{"formula": "ZnO", "sg": "P42/mnm", "xc": "GGA-PBEsol", "lowest optical phonon frequency at Γ (imaginary shown as negative) [1/cm]": 37.86}
{"formula": "YIn2GaN4", "sg": "Cm", "xc": "PET-MAD-S 1.6+D3(BJ) (machine-learned potential)", "lowest optical phonon frequency at Γ (imaginary shown as negative) [1/cm]": 88.18}